First-principles data

We ran r²SCAN on orthorhombic Ti₃NiIr₂ZnAl₂ [Amm2] and found that its reflectance at a wavelength of 450 nm is 54 %, its reflectance at a wavelength of 550 nm is 55 %, its reflectance at a wavelength of 633 nm is 56 % and its reflectance at a wavelength of 650 nm is 57 %.

We ran r²SCAN on tetragonal Ru₂GaGe [P4/mmm] and found that its bulk elastic modulus is 230 GPa.